Calculated properties

Calculations on holes in TlHP2O7 [P21/c, monoclinic] with r²SCAN with spin–orbit coupling (remark: The holes are so heavy that they may hop rather than move in bands, which the calculation assumes) yield a highest power factor over relaxation time (300 K) of 9.7 ×10¹⁰ W/(m K² s), a highest power factor over relaxation time (600 K) of 9.8 ×10¹⁰ W/(m K² s) and a highest power factor over relaxation time (900 K) of 9.6 ×10¹⁰ W/(m K² s).

Calculations on holes in Ba2PrSbO6 [Fm-3m, cubic] with HSE06 yield a highest power factor over relaxation time (300 K) of 34 ×10¹⁰ W/(m K² s), a highest power factor over relaxation time (600 K) of 60 ×10¹⁰ W/(m K² s) and a highest power factor over relaxation time (900 K) of 73 ×10¹⁰ W/(m K² s).